{"compound": "amorphous InGaZnO4 of low density (5.53 g/cm³)", "system": "Zn atom (bonded to 4 O; 2.50 Å from the defect) at interstitial H (charge -1; as a hydroxyl; nearest metals Zn at 2.4 Å, Zn at 2.5 Å, Zn at 2.6 Å, In at 3.3 Å and Ga at 3.4 Å)", "method": "HSE06 on r²SCAN geometries", "remark": "such values missed their lab check; a learned potential made the glass; it may ionize in a larger cell; metals trap two of the electrons, and in HSE06 such forms are almost never as stable as charge +1; includes a lasting rearrangement of the glass", "zinc-67 quadrupolar coupling C_Q [MHz]": 22.6}